Simulation summary

wurtzite AlN [P63mc], -0.5% biaxial strain in the (0001) plane | GGA-PBE | elastic strain energy: 0.793 meV atom⁻¹ | direction-averaged in-plane stress σ$_{ip}$ (positive for tension): -2.294 GPa
monoclinic ordered Zr$_{0.25}$Ti$_{0.75}$O$_2$ [Pm, no. 6], [100] axis strained uniaxially by +2% | rigid-ion Morse (force field) (remark: doubtful) | elastic strain energy: 0.716 meV atom⁻¹ | σ (uniaxial, tension positive): 0.923 GPa
trigonal ordered Ge$_{0.75}$Si$_{0.25}$ [P3m1, no. 156], (0001) plane strained biaxially by -3% | Tersoff (force field) | elastic strain energy: 24.59 meV atom⁻¹ | direction-averaged in-plane stress σ$_{ip}$ (positive for tension): -6.278 GPa
monoclinic Pt$_3$Pd$_4$NiSi$_8$ [Pm, no. 6], [100] axis strained uniaxially by -1.5% | MACE-MPA-0 (machine-learned potential) | elastic strain energy: 1.959 meV atom⁻¹ | σ (uniaxial, tension positive): -2.902 GPa